| Formula | Symmetry | Case | Method | Remark | Result |
|---|---|---|---|---|---|
| two-atom system of uncharged Se and Rb in free space | - | ΔE = E<sub>pair</sub> − ΣE_atom, lowest electronic state identified | scalar-relativistic LDA | not checked against measurements | interaction energy (0.7 Å apart) 625.0 eV; interaction energy (0.8 Å apart) 379.3 eV; interaction energy (0.9 Å apart) 243.7 eV; interaction energy (1 Å apart) 161.6 eV; interaction energy (1.1 Å apart) 108.1 eV; interaction energy (1.2 Å apart) 72.18 eV |
| cubic HfN | Fm-3m, cubic | randomly placed H atoms on N sites, c = 12.0/100 per lattice site, or 24% relative to N sites only | LDA on PBEsol geometries | - | density of states at the Fermi level 0.30 states/(eV atom) |